Simulation summary

According to HSE06, tetragonal (P42/nmc) Hf0.5Zr0.5O2 with La on 18.8% of the cation sites and compensating vacancies on 4.69% of the O sites (stress-free, one quasi-random Hf13Zr13La6O61 cell) (remark: not checked against measurements; the tetragonal cell is distorted, and is tetragonal only on average; nearer to cubic than to tetragonal) has a shortest edge of the pseudocubic cell of 5.199 Å, a middle edge of the pseudocubic cell of 5.204 Å and a longest edge of the pseudocubic cell of 5.204 Å.
According to r2SCAN+rVV10, Hf₀.₅Zr₀.₅O₂ in the orthorhombic Pbcn structure (epitaxial constraint: polar phase (001), biaxial strain -3%, orientation of lowest energy for this phase, 1 SQS, Hf₁₆Zr₁₆O₆₄) (remark: not checked against measurements) has a shortest edge of the pseudocubic cell of 4.889 Å, a middle edge of the pseudocubic cell of 5.093 Å and a longest edge of the pseudocubic cell of 5.792 Å.
According to LDA, monoclinic P21/c Hf₀.₅Zr₀.₅O₂ co-doped with Ga (12.5%) and Ta (12.5%) on the cation sublattice (unstressed, disorder represented by a single Hf₁₂Zr₁₂Ga₄Ta₄O₆₄ quasirandom cell) (remark: not checked against measurements) has a shortest edge of the pseudocubic cell of 5.023 Å, a middle edge of the pseudocubic cell of 5.079 Å and a longest edge of the pseudocubic cell of 5.228 Å.
At the PBEsol level, tetragonal (P42/nmc) ZrO2 with Sc on 12.5% of the cation sites and compensating vacancies on 3.12% of the O sites (stress-free, one quasi-random Zr28Sc4O62 cell) (remark: not checked against measurements) shows a shortest edge of the pseudocubic cell of 5.063 Å, a middle edge of the pseudocubic cell of 5.065 Å and a longest edge of the pseudocubic cell of 5.131 Å.
According to r2SCAN, Gd-doped antipolar orthorhombic Pbca HfO₂ with 6.25% Gd on the cation sites and 1.56% charge-compensating O vacancies on the O sites (unstressed, disorder represented by a single Hf₃₀Gd₂O₆₃ quasirandom cell) (remark: not checked against measurements) has a shortest edge of the pseudocubic cell of 5.043 Å, a middle edge of the pseudocubic cell of 5.090 Å and a longest edge of the pseudocubic cell of 5.249 Å.
According to PBEsol, ZrO₂ with the monoclinic P21/c structure, Nd acceptors on 6.25% of the cation sublattice, O-site vacancies (1.56%) providing charge compensation (unstressed, disorder represented by a single Zr₃₀Nd₂O₆₃ quasirandom cell) (remark: not checked against measurements) has a shortest edge of the pseudocubic cell of 5.152 Å, a middle edge of the pseudocubic cell of 5.243 Å and a longest edge of the pseudocubic cell of 5.311 Å.
According to PBEsol, antipolar Pbca-ZrO₂ with 6.25% of the host cations replaced by titanium (epitaxial constraint: polar phase (111), biaxial strain 0%, orientation of lowest energy for this phase, 1 SQS, Zr₃₀Ti₂O₆₄) (remark: not checked against measurements) has a shortest edge of the pseudocubic cell of 5.010 Å, a middle edge of the pseudocubic cell of 5.058 Å and a longest edge of the pseudocubic cell of 5.239 Å.
According to PBEsol, Ce-doped t-HfO₂ (P42/nmc, 12.5% Ce on cation sites) (unstressed, disorder represented by a single Hf₂₈Ce₄O₆₄ quasirandom cell) (remark: the tetragonal cell is distorted, and is tetragonal only on average) has a shortest edge of the pseudocubic cell of 5.125 Å, a middle edge of the pseudocubic cell of 5.131 Å and a longest edge of the pseudocubic cell of 5.156 Å.
According to LDA, antipolar Pbca-ZrO₂ with 6.25% of the host cations replaced by silicon (epitaxial constraint: polar phase (001), biaxial strain -3%, orientation of lowest energy for this phase, 1 SQS, Zr₃₀Si₂O₆₄) (remark: not checked against measurements) has a shortest edge of the pseudocubic cell of 4.854 Å, a middle edge of the pseudocubic cell of 5.080 Å and a longest edge of the pseudocubic cell of 5.201 Å.
At the r2SCAN level, ZrO₂ in the monoclinic P21/c phase with cation-site fractions of 6.25% Al and 3.12% Ge and a compensating O-site vacancy fraction of 1.56% (unstressed, disorder represented by a single Zr₂₉Al₂GeO₆₃ quasirandom cell) (remark: not checked against measurements) shows a shortest edge of the pseudocubic cell of 5.120 Å, a middle edge of the pseudocubic cell of 5.159 Å and a longest edge of the pseudocubic cell of 5.345 Å.
At the r2SCAN+rVV10 level, the monoclinic polymorph of HfO₂ (space group P21/c) (epitaxial constraint: polar phase (001), biaxial strain -3%, orientation chosen by lowest energy for this phase) (remark: not checked against measurements) shows a shortest edge of the pseudocubic cell of 4.868 Å, a middle edge of the pseudocubic cell of 5.074 Å and a longest edge of the pseudocubic cell of 5.377 Å.
According to LDA, tetragonal (P42/nmc) ZrO2 with Ge on 6.25% of the cation sites (clamped to the polar phase's (111) plane at +1% biaxial strain, in its own lowest orientation, one quasi-random Zr30Ge2O64 cell) (remark: not checked against measurements) has a shortest edge of the pseudocubic cell of 5.032 Å, a middle edge of the pseudocubic cell of 5.050 Å and a longest edge of the pseudocubic cell of 5.150 Å.
According to r2SCAN, polar o-ZrO₂ with 6.25% of the cations replaced by Gd and 1.56% of the O sites left vacant as compensation (epitaxial constraint: polar phase (001), biaxial strain -3%, orientation of lowest energy for this phase, 1 SQS, Zr₃₀Gd₂O₆₃) (remark: not checked against measurements) has a shortest edge of the pseudocubic cell of 4.946 Å, a middle edge of the pseudocubic cell of 5.133 Å and a longest edge of the pseudocubic cell of 5.361 Å.
According to r2SCAN, antipolar orthorhombic (Pbca) ZrO2 with Lu on 6.25% of the cation sites and Nb on 6.25% of the cation sites (stress-free, one quasi-random Zr28Lu2Nb2O64 cell) (remark: not checked against measurements) has a shortest edge of the pseudocubic cell of 5.044 Å, a middle edge of the pseudocubic cell of 5.099 Å and a longest edge of the pseudocubic cell of 5.267 Å.
According to r2SCAN, ZrO₂ with the monoclinic P21/c structure, Zn acceptors on 3.12% of the cation sublattice, O-site vacancies (1.56%) providing charge compensation (unstressed, disorder represented by a single Zr₃₁ZnO₆₃ quasirandom cell) (remark: not checked against measurements) has a shortest edge of the pseudocubic cell of 5.158 Å, a middle edge of the pseudocubic cell of 5.215 Å and a longest edge of the pseudocubic cell of 5.331 Å.
According to LDA, Pbca Hf₀.₅Zr₀.₅O₂ doped with 3.12% Ca on the cation sublattice, with 1.56% charge-compensating plus 1.56% uncompensated vacancies on the O sublattice (unstressed, disorder represented by a single Zr₁₆Hf₁₅CaO₆₂ quasirandom cell) (remark: not checked against measurements) has a shortest edge of the pseudocubic cell of 4.975 Å, a middle edge of the pseudocubic cell of 5.038 Å and a longest edge of the pseudocubic cell of 5.194 Å.
According to PBEsol, monoclinic (P21/c) ZrO2 with Gd on 3.12% of the cation sites and F on 1.56% of the anion sites (stress-free, one quasi-random Zr31GdO63F cell) (remark: not checked against measurements) has a shortest edge of the pseudocubic cell of 5.143 Å, a middle edge of the pseudocubic cell of 5.218 Å and a longest edge of the pseudocubic cell of 5.308 Å.
At the r2SCAN+rVV10 level, monoclinic P21/c ZrO₂ co-doped with Al (12.5%) and Ta (12.5%) on the cation sublattice (unstressed, disorder represented by a single Zr₂₄Al₄Ta₄O₆₄ quasirandom cell) (remark: not checked against measurements) shows a shortest edge of the pseudocubic cell of 5.070 Å, a middle edge of the pseudocubic cell of 5.094 Å and a longest edge of the pseudocubic cell of 5.305 Å.
At the HSE06 level, cation-anion co-doped m-HfO₂ (P21/c), Sc on 6.25% of cation sites, F on 3.12% of anion sites (unstressed, disorder represented by a single Hf₃₀Sc₂O₆₂F₂ quasirandom cell) (remark: not checked against measurements) shows a shortest edge of the pseudocubic cell of 5.131 Å, a middle edge of the pseudocubic cell of 5.168 Å and a longest edge of the pseudocubic cell of 5.303 Å.
At the PBEsol level, tetragonal HfO₂ (P42/nmc) with cation sites 6.25% occupied by Al and O sites 1.56% vacant for compensation and 3.12% vacant uncompensated (unstressed, disorder represented by a single Hf₃₀Al₂O₆₁ quasirandom cell) (remark: not checked against measurements; the tetragonal cell is distorted, and is tetragonal only on average) shows a shortest edge of the pseudocubic cell of 5.035 Å, a middle edge of the pseudocubic cell of 5.040 Å and a longest edge of the pseudocubic cell of 5.138 Å.
At the LDA level, Al-doped antipolar orthorhombic Pbca Hf₀.₅Zr₀.₅O₂ with 6.25% Al on the cation sites and 1.56% charge-compensating O vacancies on the O sites (unstressed, disorder represented by a single Hf₁₅Zr₁₅Al₂O₆₃ quasirandom cell) (remark: not checked against measurements) shows a shortest edge of the pseudocubic cell of 4.954 Å, a middle edge of the pseudocubic cell of 5.009 Å and a longest edge of the pseudocubic cell of 5.165 Å.
At the r2SCAN level, monoclinic (P21/c) HfO2 with Ce on 12.5% of the cation sites (clamped to the polar phase's (111) plane at +2% biaxial strain, in its own lowest orientation, one quasi-random Hf28Ce4O64 cell) (remark: not checked against measurements) shows a shortest edge of the pseudocubic cell of 5.016 Å, a middle edge of the pseudocubic cell of 5.164 Å and a longest edge of the pseudocubic cell of 5.354 Å.
According to PBEsol, tetragonal P42/nmc ZrO₂ with Ba substituting 3.12% of the cation sites and charge-compensating vacancies on 1.56% of the O sites (epitaxial constraint: polar phase (001), biaxial strain 0%, orientation of lowest energy for this phase, 1 SQS, Zr₃₁BaO₆₃) (remark: not checked against measurements; the tetragonal cell is distorted, and is tetragonal only on average; the atoms moved further after the cell was relaxed, which leaves some stress) has a shortest edge of the pseudocubic cell of 5.052 Å, a middle edge of the pseudocubic cell of 5.097 Å and a longest edge of the pseudocubic cell of 5.276 Å.
According to PBEsol, tetragonal P42/nmc Hf₀.₅Zr₀.₅O₂ with Ga substituting 6.25% of the cation sites and charge-compensating vacancies on 1.56% of the O sites (epitaxial constraint: polar phase (111), biaxial strain +1%, orientation of lowest energy for this phase, 1 SQS, Hf₁₅Zr₁₅Ga₂O₆₃) (remark: not checked against measurements; the tetragonal cell is distorted, and is tetragonal only on average) has a shortest edge of the pseudocubic cell of 5.060 Å, a middle edge of the pseudocubic cell of 5.073 Å and a longest edge of the pseudocubic cell of 5.184 Å.